Computed values

According to PBEsol, the (101̄0) face of hexagonal Co₃Nb₂Ge [P6₃/mmc] (non-spin-polarized) has a work function of 4.8 eV.

At the r2SCAN level, the (310) face of tetragonal PbTi₄ [I4/m] shows a work function of 4.0 eV.

At the r2SCAN level, the (021) face of orthorhombic Cu₃Mg [Pmmn] shows a work function of 4.3 eV.

According to r2SCAN, the (118) surface of Pd7InGe2 [I4/mmm] has a work function of 4.7 eV.

At the r2SCAN+rVV10 level, the (111) face of CrB-type GaSc shows a work function of 4.1 eV.

At the r2SCAN level, the (100) face of orthorhombic RuNb₅ [Cmmm] shows a work function of 4.5 eV.

According to r2SCAN+rVV10, the (110) face of Heusler InAu₂Sc has a work function of 4.3 eV.

At the r2SCAN level, the (011̄8) face of rhombohedral Mn₂K₃O₈ [R3̄m] shows a work function of 4.8 eV.

According to r2SCAN, the (311) face of monoclinic Pd₇Fe₅ [C2/m] has a work function of 4.7 eV.

According to r2SCAN+rVV10, the (101̄1) face of rhombohedral Mo₃N₂ [R3̄m] has a work function of 4.6 eV.

At the r2SCAN level, the (100) face of tetragonal Al₃CuLa [I4mm] shows a work function of 3.9 eV.

At the r2SCAN level, the (010) face of orthorhombic Pb₃TlY₂ [Cmmm] shows a work function of 3.5 eV.

At the r2SCAN+rVV10 level, the (221) face of B2 RhHf shows a work function of 3.8 eV.

According to r2SCAN, the (0001) surface of Li2AgGa2 [R-3m] has a work function of 2.6 eV.

At the r2SCAN level, the (100) face of tetragonal In₄CdNi [I4/mcm] (non-spin-polarized) shows a work function of 4.1 eV.

At the PBEsol level, the (11-22) surface of Sr5Bi3 [P63/mcm] shows a work function of 2.9 eV.